DFT results

When ordered In0.75Al0.25P0.75Sb0.25 (Cm, No. 8) (at the lattice parameters of Ga3AlP3Sb) is calculated with DD-r²SCANH, the theoretical E_gap is 1.06 eV. When YLu3S8 (P1, No. 1) (at the lattice parameters of YSc3S8) is calculated with HSE, the theoretical E_gap is 2.58 eV. We ran r²SCAN+rVV10 on VWSe2Te2 (P3m1) (on the lattice of TaWSe2Te2) and found that its theoretical E_gap is 0.00 eV. We ran rVV10 on ordered PtSe1.2Te0.8 (P3m1, No. 156) and found that its theoretical E_gap is 0.00 eV. When La2AgAl7 (P4mm) is calculated with HISS, the theoretical E_gap is 0.00 eV. When thortveitite-type Sc2Ge2O7 (C2/m, No. 12) is calculated with optB86b-vdW, the theoretical E_gap is 4.49 eV. When PbHg3TeSe3 (Cm, No. 8) is calculated with HSE, the theoretical E_gap is 1.49 eV. When Pb3SnTe4 (R-3m) is calculated with optB88-vdW, the theoretical E_gap is 0.65 eV. We ran HISS on CsRbSn2O3 (R-3m, No. 166) (biaxial ε∥ = -0.8%, (10-10) plane) and found that its theoretical E_gap is 1.95 eV. We ran HSE on SrPtZn2 (R3m) and found that its theoretical E_gap is 0.00 eV. We ran revPBE0 on Pb4SnS3Te2 (Imm2, No. 44) and found that its theoretical E_gap is 1.41 eV. When BeZn2S3 (Imm2, No. 44) (external pressure of 6 GPa) is calculated with DD-PBE0, the theoretical E_gap is 4.27 eV.